Computed values

compound & symmetry & system & functional & result \\
\hline
Re$_{2}$Mo$_{2}$S$_{7}$Se & P3m1 & - & DFT (LDA) & density of states within about 0.4 eV of the Fermi level 0.432 states/eV per atom \\
Mo3ReS8 & Imm2 & +5.4% shear strain between [001] and [010] & GFN1-xTB (tight binding) & density of states within about 0.4 eV of the Fermi level 0.239 states/eV per atom \\
VW$_{3}$Ge$_{2}$Si$_{6}$ & Cm & - & DFT-r2SCAN & density of states within about 0.4 eV of the Fermi level 0.245 states/eV per atom \\
MoVS$_{4}$ & P$\bar{3}$m1 & - & PBE+D3(BJ) & density of states within about 0.4 eV of the Fermi level 0.277 states/eV per atom; spin polarisation near the Fermi level -18.00 %; largest spin moment on one atom 0.625 μB \\